DFT results

Q: What does PET-OMat-S (machine-learned potential) give for Rb2NaFeBr6 in Fm-3m (remark: not the ground state)?
A: The ΔH_f is -1.32 eV/atom.

Task: estimate the r2SCAN result for Nb6GaGe in Pm-3.
Answer: ΔH_f -0.29 eV/atom

Q: What does r2SCAN give for LiVPO5 in Pnma?
A: The ΔH_f is -2.64 eV/atom.

Q: What does r2SCAN give for ScPt6Ag in P4/mmm?
A: The ΔH_f is -0.57 eV/atom.

Q: What does LAK give for Cu6Sn in R-3m (remark: doubtful: it includes the strain energy of another functional's geometry)?
A: The ΔH_f is 0.10 eV/atom.

Q: What does SevenNet-l3i5 (machine-learned potential) give for InMgTiCl6 in P312?
A: The ΔH_f is -1.55 eV/atom.

As measured, GaAsO4 (P3121) has a formation enthalpy of -240.6 kcal/mol (298 K).
Q: What does r2SCAN give for GaAsO4 in P2_1/c?
A: The ΔH_f is -1.67 eV/atom.

Q: What does MACE-MPA-0 (machine-learned potential) give for PbSn2S3 in P-3m1?
A: The ΔH_f is -0.45 eV/atom.

Q: What does r2SCAN give for MnCr3Co in I4mm (remark: doubtful)?
A: The ΔH_f is 0.15 eV/atom.

Task: estimate the SevenNet-0 (machine-learned potential) result for LaDyCu2Si2 in P-3m1.
Answer: ΔH_f -0.66 eV/atom

Q: What does rVV10 give for SiCl2F3I in Cmce?
A: The ΔH_f is -1.92 eV/atom.

Q: What does PBEsol give for Sr3ZrTi2O9 in P-3m1?
A: The ΔH_f is -3.31 eV/atom.

Task: estimate the r²SCAN+rVV10 result for K2MnSe2 in Ibam (remark: not the ground state; doubtful: it includes the strain energy of another functional's geometry).
Answer: ΔH_f -1.26 eV/atom

Q: What does r2SCAN give for U3ReO12 in Im-3m?
A: The ΔH_f is -2.84 eV/atom.

Task: estimate the HSE06 result for CuAgPO3 in Pc.
Answer: ΔH_f -1.26 eV/atom

Q: What does PET-MAD-S 1.6 (machine-learned potential) give for Cs2RbZn12As9 in Cmmm?
A: The ΔH_f is -0.41 eV/atom.

Q: What does PBEsol+D3(BJ) give for CsSnBiBr6 in P-31m (remark: doubtful: it includes the strain energy of another functional's geometry)?
A: The ΔH_f is -1.17 eV/atom.

Q: What does r2SCAN give for Cd3MnS2Se2 in R-3m (remark: doubtful: it includes the strain energy of another functional's geometry)?
A: The ΔH_f is -0.73 eV/atom.

Task: estimate the optB86b-vdW result for Ti6Mn5Al in Immm (remark: doubtful: it includes the strain energy of another functional's geometry).
Answer: ΔH_f -0.32 eV/atom

Task: estimate the LAK result for Ta3W2Al6 in Cmmm (remark: doubtful: it includes the strain energy of another functional's geometry).
Answer: ΔH_f -0.14 eV/atom

Task: estimate the r²SCAN-L result for Sr3NiAs2O9 in P-3m1 (remark: doubtful: it includes the strain energy of another functional's geometry).
Answer: ΔH_f -2.04 eV/atom

Q: What does r²SCAN+D3(BJ) give for Zr6AlGaP in P-6?
A: The ΔH_f is -0.75 eV/atom.

Task: estimate the MACE-MPA-0 (machine-learned potential) result for Pt2Ni3Al5 in P4/mmm.
Answer: ΔH_f -0.77 eV/atom

Q: What does r2SCAN give for Mo3VSe4Te4 in Pm (remark: doubtful: it includes the strain energy of another functional's geometry)?
A: The ΔH_f is -0.51 eV/atom.

Q: What does BLYP give for Pd2Sn3 in P6_3/mmc (remark: doubtful: it includes the strain energy of another functional's geometry)?
A: The ΔH_f is -0.18 eV/atom.

Task: estimate the SevenNet-l3i5 (machine-learned potential) result for NbCoSi in F-43m.
Answer: ΔH_f -0.50 eV/atom

Q: What does HSE06 give for W2MoAl7Co in Cm?
A: The ΔH_f is -0.12 eV/atom.

In experiments on SnSe2 (P-3m1), the formation enthalpy is -125 kJ/mol (298 K).
Task: estimate the LDA result for SnSe2 in P6_3/mmc.
Answer: ΔH_f -0.18 eV/atom

Task: estimate the PBEsol result for Be2Zn3Se5 in R3m.
Answer: ΔH_f -0.68 eV/atom

In experiments on VO (face-centred cubic, Fm-3m), the formation enthalpy is -431.8 kJ/mol (298 K).
Q: What does OFR2 give for VO in P4/nmm?
A: The ΔH_f is -1.79 eV/atom.

Q: What does SCAN give for TiSnPt2S8 in C2/m (remark: doubtful: it includes the strain energy of another functional's geometry)?
A: The ΔH_f is -0.71 eV/atom.

Task: estimate the r2SCAN result for Ag4Zn2TiGeSe8 in C2.
Answer: ΔH_f -0.55 eV/atom